- In2Ga2SSe3 (Pm), -2.4% biaxial strain in the (001) plane: vdW-DF-C09 electron effective mass 0.17 m₀
- SnZnRb₂Te₄ (I4̄2m), ε_[001] = -1%, uniaxial: GLLB-SC electron effective mass 0.36 m₀
- TiZnMgO₄ (Cm): AM05 (remark: doubtful) electron effective mass 2.37 m₀
- TiBaTe₃ (P3m1): DFT-PBEsol (remark: doubtful: the gap is so narrow that the bands may be inverted) electron effective mass 0.50 m₀
- RhSrNaF₆ (P312): DFT-PBEsol (remark: doubtful) electron effective mass 4.38 m₀
- CdTe (P42/mnm), +2.25% shear strain between [001] and [110]: BLYP electron effective mass 0.07 m₀ [lab value: unstrained CdTe (phase not stated): electron mass = 0.096 m_e (zone-centre band edge, estimated for 0 K)]
- SnZnO₃ (Amm2): DFT-HSE06 electron effective mass 0.29 m₀
- Sn₂LiCl₅ (P1): r2SCAN-L electron effective mass 0.70 m₀
- UBa₂Na₂O₂S₄ (P1̄), ε_[001] = +1.2%, uniaxial: DFT-PBEsol (remark: doubtful) electron effective mass 6.34 m₀
- BiCd₂PS₆ (Cmc2₁): DFT-PBEsol electron effective mass 0.61 m₀
- 4H-SiC, +4.5% shear deformation between [11̄00] and [112̄0]: DFT-r2SCAN electron effective mass 0.34 m₀ [lab value: unstrained SiC (4H, P63mc): electron mass = 0.36 m_e (conductivity)]
- Ti₂Si₅C₇ (R3m), -1.5% biaxial strain parallel to (0001): DFT-r2SCAN electron effective mass 0.54 m₀
- ScLu2TaO7 (Cmcm): DFT-PBEsol electron effective mass 1.01 m₀
- CdZn3O4 (R-3m): DFT-PBEsol (remark: doubtful: the gap is so narrow that the bands may be inverted) electron effective mass 0.15 m₀
- C6H6BIO2 (P-1), at 1 GPa: r2SCAN+D3(BJ) electron effective mass 1.74 m₀
- NiAs-type BaO, -2% biaxial strain parallel to (101̄0): DFT (LDA) electron effective mass 0.50 m₀ [lab value: unstrained BaO (phase not stated): electron mass = 0.86 m_e (500 to 700 K, polaron, Hall mobility)]